Simulation summary

Compound  Space group  System  Functional  Remark  Result
the reaction Ir(MeCp)(cod)* + O* → Ir(cyclo[C(CH2)CHCHCHCH])(cod)* + OH* on Ir(211) precovered with 7.7 O per nm²  -  1.82 nm² cell, cod: 1,5-cyclooctadiene  RPBE//rev-vdW-DF2  it binds differently on the clean surface; the clean surface's cell may differ in width  change in transition-state energy from the clean surface, with both energies relative to the gas 1.37 eV
surface-hydroxylated m-HfO2(-111) (2.3 OH_t and 2.3 OH_br per nm²)  -  C atom (in C12H30N4W; bonded to N and 3 C; C-N 1.51 Å, C-C 1.53 to 1.54 Å) of reacted W(NtBu)2(NMe2)2 (turned into C12H31N4OW (with OH from the slab, on Hf and O)), coverage 0.57 per nm²  r2SCAN ΔSCF on r2SCAN+rVV10 geometries  its lab check passed, but had no case like this; other products may be lower  C 1s core-level binding energy (CLBE, from the surface's pre-adsorption vacuum level, aligned to one measured peak) 290.56 eV
α-cristobalite SiO2(101) with 4.9 single silanols per nm²  -  reaction O-H* + O-SiCl3* → (O)2SiCl2* + HCl (later ligand exchange; following O-H* + SiCl4 → O-SiCl3* + HCl; the grafted Si is bonded to one O of the surface), 1.63 nm² cell  transition-state theory on rev-vdW-DF2//r2SCAN+rVV10  r2SCAN+rVV10 missed its lab check on barriers  log10(k/s⁻¹) at 100 °C -5.8; log10(k/s⁻¹) at 200 °C -2.2; log10(k/s⁻¹) at 300 °C 0.2; log10(k/s⁻¹) at 400 °C 1.9
tetragonal hafnium silicate  I4_1/amd, No. 141  (Si_Hf–Ti_Hf) defect complex, charge 0  r2SCAN  such values missed their lab check  initial-state O 1s core-level binding energy shift relative to the pristine crystal for an atom 3.9 Å from the defect center 0.08 eV